DFT results

With r2SCAN+rVV10, we obtain for a (001) superlattice composed of the perovskites CaTiO₃ and CaZrO₃ (1/1 periodicity in cation planes, mechanically free, P21 space group, pseudocubic axes chosen so that a ≤ b) (remark: not checked against measurements) a lattice parameter a of 3.909 Å, a unit cell parameter b of 3.919 Å, a c of 3.907 Å, a unit-cell volume per formula unit (V/Z) of 59.82 Å³, a mean angle subtended at a shared anion by adjacent octahedral cations of 148.9 deg and a maximum deviation of the cell angles from 90° of 1.6 deg.
Calculations on an O vacancy near the o-Hf₀.₅Zr₀.₅O₂(100)/a-SiO₂ interface (0.7 Å into orthorhombic Hf₀.₅Zr₀.₅O₂ from interface 1, site bonded to 1 Hf + 1 Zr) with TASK (remark: one site in one model; a lower state of another sort isn't counted; the same calculation in HSE06 missed its lab check) yield a (+2/+1) charge transition level above the VBM of orthorhombic Hf₀.₅Zr₀.₅O₂ of 3.89 eV.
Calculations on a surface Co atom (bonded to 7 Si, and to P of the adsorbate; 0.2 Å below the adsorbate-free surface's top heavy atom) beside intact adsorbed PCl3 on (111)-oriented CoSi₂ with a bare surface ending in the atomic planes Si, Co, Si (coverage 0.91 × 10¹⁴ cm⁻²) with RPBE ΔSCF on r2SCAN+rVV10 geometries (remark: its lab check passed, but had no case like this; its calibration, in a metal, may not carry over; at best metastable, as a reacted form is lower) yield a Co 2p3/2 core-level binding energy (CLBE, Fermi-level reference, aligned to one measured peak) of 778.77 eV.
Calculations on S substituting for O (S_O) in β-Ga₂O₃ in C2/m (O site with Ga coordination number 3 and average bond distance 1.91 Å, supercell moment 1 μB for charge +3, 0 μB for charge +2) with HSE (remark: one charge is never the lowest (negative U)) yield a mass-weighted displacement ΔQ between charge states +3 and +2 of 2.97 amu^½ Å and a peak atomic displacement for the +3/+2 charge-state pair of 0.18 Å.
With r2SCAN with a full core hole, we obtain for an O atom (neighbours Ga at 1.79 Å (which has 4 O), Zn at 1.87 Å (4 O), In at 2.15 Å (5 O)) in a-InGaZnO₄ at a low density of 5.24 g/cm³ (defect-free quenched configuration #6, spectral broadening 1 eV, measured ZnO peak used as the energy calibration standard) (remark: not checked against measurements; a learned potential made the glass) an O K-edge XAS peak cross-section (1st of 2 peaks) of 1.11 Mb and an O K-edge XANES peak height (absolute cross section, 2nd of 2 peaks) of 0.48 Mb.
With LAK on r2SCAN geometries, we obtain for an O atom (bonded to 3 In and 1 Ga; 3.24 Å from the defect) at an O vacancy (charge +2; the missing O was bonded to 2 In and 2 Ga; nearest metals In at 2.1 Å, Ga at 2.2 Å, In at 2.2 Å, Ga at 2.5 Å and Ga at 3.7 Å) in amorphous indium gallium oxide with an atomic In:Ga ratio of 2:1 (remark: such values missed their lab check; a learned potential made the glass) an oxygen-17 quadrupolar coupling C_Q of 1.90 MHz.
Calculations on the reaction Ir(acac)* + O* → Ir* + CH3C(O)2CHC(CH3)O* on Ir(100) (acac: acetylacetonate) with harmonic transition-state theory on optB88-vdW//rev-vdW-DF2 (remark: the same calculation in rev-vdW-DF2 missed its lab check on barriers) yield a 200 °C forward rate constant per site at unit coverages, log10(k/s⁻¹) of -3.0, a 300 °C forward rate constant per site at unit coverages, log10(k/s⁻¹) of -0.1, a 400 °C forward rate constant per site at unit coverages, log10(k/s⁻¹) of 1.9 and a log10 of the backward rate constant in site⁻¹ s⁻¹ at 300 °C and unit coverages of 5.1.
Calculations on a Si atom (bonded to 3 C at 1.90 to 1.96 Å and 1 Si at 2.49 Å; 1.9 Å from the defect's centre; 6.4 Å into the 4H-SiC from the interface at the C face (000-1) of 4H-SiC) at a C vacancy (charge -2; 6.4 Å into the 4H-SiC from the interface at the Si face (0001) of 4H-SiC) in a stack of SiO₂/4H-SiC structure with polar interfaces with PBEsol ΔSCF on HSE06 geometries (remark: atoms' shifts narrowly missed their lab check; one small model of the interface; the frozen core made Si's shifts 12% too large in test molecules) yield a Si 2p binding energy shift with respect to the average in the interior of defect-free 4H-SiC of -1.58 eV, an initial-state contribution to the Si 2p core-level shift relative to the mean line position inside defect-free 4H-SiC of -1.22 eV and a core-hole screening component of the silicon 2p XPS shift from the mean peak position inside the 4H-SiC without the defect of -0.36 eV.
With HSE06-D3(BJ)//r2SCAN+rVV10, we obtain for the reaction Zr-O-H* + InMe3 → Zr-O-InMe2* + CH4 (next cycle's ligand exchange; following O-H* + ZrCl4 → O-ZrCl3* + HCl and then O-ZrCl3* + H2O → O-ZrCl2(OH)* + HCl and then O-ZrCl2(OH)* + H2O → O-ZrCl(OH)2* + HCl and then O-ZrCl(OH)2* + H2O → O-Zr(OH)3* + HCl; the grafted Zr is bonded to one O and one OH of the surface) on α-cristobalite SiO2(101) with 4.9 single silanols per nm² (1.63 nm² cell) (remark: r2SCAN+rVV10 missed its lab check on barriers) an E(TS) − E(adsorbed reactants) of 0.57 eV, a transition state energy E_TS referenced to the non-interacting reactants of -0.35 eV and an overall E_a (max. rise from any state to a later state, incl. desorption) of 0.57 eV.
With PBE0-D3(BJ)/SMD//B3LYP-D4 with 12 explicit outer waters, we obtain for the aqueous equilibrium [Ba(H2O)9]²⁺ + C3H2O4²⁻ ⇌ [Ba(C3H2O4)(H2O)6] + 3 H2O (ligand, in any protonation state: malonate) (remark: the same calculation in ωB97M-V/SMD missed its lab check; the method's mean absolute error on like measurements is 3.3 log units) a log stability constant (log₁₀ K) at 25 °C of 2.9.
Calculations on a free-standing 0.44 nm thick (100) film of TaN in Fm-3m (2 atomic layers, 300 K, current along [011]) with RPBE on rescaled r2SCAN geometries (remark: not checked against measurements) yield a ballistic conductance per unit width G/W of 10.3 G₀/nm, a specific ballistic conductance G_b/A of 1.80 ×10¹⁵ S/m², a conductance per unit cross section relative to bulk in the ballistic limit of 1.11 and a CRTA conductivity divided by the bulk value at identical τ of 0.874.
With r²SCAN, we obtain for Pt on In's site in zinc-blende InP in F-43m (net spin 2 μB at charge +1 and 3 μB at charge 0) (remark: the spin is unsure; such values missed their lab check) a Franck–Condon relaxation energy in charge state +1 after a vertical transition from charge state 0 of 0.09 eV, a dimensionless Huang–Rhys coupling constant S for the defect relaxing in charge state +1 from its charge 0 geometry of 6.0, an effective vibrational energy ħΩ of the charge +1 state along the +1/0 configuration coordinate of 12 meV, a Franck–Condon relaxation energy in charge state 0 after a vertical transition from charge state +1 of 0.11 eV, a dimensionless Huang–Rhys coupling constant S for the defect relaxing in charge state 0 from its charge +1 geometry of 6.8 and an effective vibrational energy ħΩ of the charge 0 state along the +1/0 configuration coordinate of 13 meV.